Calculated properties

DD-PBE0 on HSE06 geometries gives a scandium dopant on a hafnium site (ScHf) in monoclinic hafnia [P21/c] (charge 0, spin 1/2, about C1 symmetry, nucleus: Hf with 7 O at 2.03 to 2.21 Å, 2.14 Å from the atom with the most spin) (remark: a lower, rearranged state exists; the isotropic part lacks core polarization) an A_iso(¹⁷⁷Hf) of -18.4 MHz and a ¹⁷⁷Hf dipolar HFC A_dip (A∥ = A_iso + 2A_dip) of -0.76 MHz.